Computed values

surface reaction BH3_ads → BH2_ads + H_ads on Mo(110) with 4.5 × 10¹⁴ cm⁻² of preadsorbed N(CH3)2, 1.12 nm² cell
functional: RPBE//rev-vdW-DF2
remark: not checked against measurements; the layer rearranges into a higher form than its reference, and a lower one may exist
reaction energy E_rxn, non-interacting separate adsorbates: -0.26 eV

hydrogen-passivated Si0.5Ge0.5(100)-2×1 surface with a single H bonded to every dimer atom, etch step (*Si)GeH3 + H(g) → *Si• + GeH4(g) (H• breaking the last Ge-Si back bond, from the Ge side; once the site has reacted with 2 H2), at a site with one Ge that starts bonded to H at 1.53, H at 1.53, H at 1.54 and Si at 2.40 Å, whose 2.40 Å bond breaks, 1.22 nm² cell
functional: RPBE//r2SCAN+rVV10
remark: not checked against measurements; may include the relief of strain in an etched pit; one random arrangement of the alloy
energy of the separated products relative to the separated reactants: -2.00 eV
reaction energy ΔEr (free reactants to adsorbed products, desorption excluded): -1.81 eV
desorption energy E_des of the volatile product: -0.19 eV

the reaction CH3OH* → CH3* + OH* on Ru(0001) precovered with 0.6 cymene per nm², 1.59 nm² cell, cymene: p-cymene
functional: r2SCAN+rVV10//rev-vdW-DF2
remark: not checked against measurements
reaction energy E_rxn, non-interacting separate adsorbates: -0.99 eV

splitting of surface-bound Ni(CH2CHCH2)2 into surface-bound Ni(CH2CHCH2)(CH2CHCH) and one hydrogen adatom on the nickel/silicon-terminated (010) face of NiSi (b the shortest axis, c the longest)
functional: r2SCAN+rVV10//rev-vdW-DF2
remark: this method puts whole depositions too far uphill
reaction energy E_rxn, non-interacting separate adsorbates: -0.04 eV

loss of one H atom from adsorbed RuO3(OH) to the Al/Ru-terminated RuAl(110) surface, leaving RuO4* and H*
functional: optB88-vdW//rev-vdW-DF2
remark: this method puts whole depositions too far uphill
reaction energy E_rxn, non-interacting separate adsorbates: -0.72 eV

Si(100)-(2×1):Cl with one Cl per dimer atom, etch step (*Si)SiCl3 + H2O(g) → *SiH + SiCl3(OH)(g) (H2O breaking the last Si-Si back bond; once the site has reacted with 2 Cl2), 1.18 nm² cell
functional: r2SCAN+rVV10
remark: not checked against measurements; includes the strain of a crowded layer; may include the relief of strain in an etched pit
energy of the separated products relative to the separated reactants: -3.15 eV
reaction energy ΔEr (free reactants to adsorbed products, desorption excluded): -3.58 eV
desorption energy E_des of the volatile product: 0.43 eV

step NH3* + O* → NH2* + OH* on Mo5Si3(110) with Si termination
functional: rev-vdW-DF2
remark: not checked against measurements
reaction energy E_rxn, non-interacting separate adsorbates: -0.14 eV

HCN* → CH* + N* on Si-terminated tetragonal WSi2(112) with 12.1 N/nm² preadsorbed, 1.24 nm² cell
functional: RPBE//rev-vdW-DF2
remark: not checked against measurements; the surface itself rearranges; the layer rearranges into a lower form than its reference; the layer rearranges into a higher form than its reference, and a lower one may exist; the layer has a lower arrangement that the search missed; may include a further rebuilding of the surface
reaction energy E_rxn, non-interacting separate adsorbates: 0.09 eV